Computed values

As2HgLi2Mg in P-4m2, #115 | PET-OMAD-S (machine-learned potential) | formation energy from the elements -0.5 eV/atom
MoS3 in Imma | DFT-PBEsol | formation energy from the elements -0.4 eV/atom; vs experiment: MoS3 (phase not stated): formation enthalpy -0.663 eV/atom (298 K)
Al2PtRh in I4/mmm, #139 | DFT-HSE06 (remark: doubtful: it includes the strain energy of another functional's geometry) | formation energy from the elements -1.2 eV/atom
AgCuGeS4Zn in I-4, #82 | GAM | formation energy from the elements -0.3 eV/atom